compound & space group & functional & mean electron mass [m_e] \\
\hline
monoclinic Ag5 Cl6 K1 & C2/m & r²SCAN & 0.34 \\
calcium ferrite-type CaAl2O4 & Pnma & r²SCAN & 0.91 \\
trigonal Br6 Mg1 Rb1 Y1 & P-31c & r2SCAN+rVV10 & 3.20 \\
C10H5BrF6O3S & P-1 & r2SCAN+rVV10 & 9.90 \\
monoclinic Np1 Se4 Tl4 & C2/m & r2SCAN+rVV10 & 5.40 \\
tetragonal zinc(II) bromide & I41/acd & r2SCAN+rVV10 & 0.34 \\
triclinic tribarium tungstate & P-1 & r²SCAN & 0.98 \\
C16H15NO5 & P21 & r2SCAN+rVV10 & 6.50 \\
RbTl4I5 & Immm & r2SCAN+rVV10 & 0.56 \\
monoclinic Au2 F12 Mg1 & C2/c & r²SCAN & 4.60 \\
SrGdCuSe3 & Pnma & r2SCAN+rVV10 & 0.65 \\
trigonal F9 Hg2 Pb1 Rb3 & P-3m1 & r²SCAN & 0.42 \\
SrIr2P2 & P3221 & r²SCAN & 0.77 \\
trigonal Ca1 Ir1 O6 Si1 & P-31c & r²SCAN & 2.90 \\
triclinic Hf15 O31 Sr1 & P1 & r²SCAN & 3.70 \\
trigonal tricalcium diphosphide & P-3m1 & r2SCAN+rVV10 & 0.82 \\